Computed values

At the r2SCAN+rVV10 level, the reaction ZnEt2 → ZnEt* + Et* (ZnEt2 = diethylzinc) at a full inhibitor layer of aniline (bound by aniline → C6H6N* + ½ H2; 4.5 per nm²), less one molecule per cell, on bare TiN(100) (1.78 nm² cell) shows a Zn–C distance of the forming or breaking bond in the activated complex of 2.16 Å, a Zn–N distance of the forming or breaking bond in the activated complex of 3.61 Å and a C–Ti distance of the forming or breaking bond in the activated complex of 2.44 Å.